Formula; Space group; Theory; Result
ZnMg3Se4; #121; HSEsol; "calculated least direct gap 3.23 eV; density 3.78 g/cm³; energy above competing phases 32 meV/atom"
Rb3Sb7; #186; HSE; calculated band gap 1.85 eV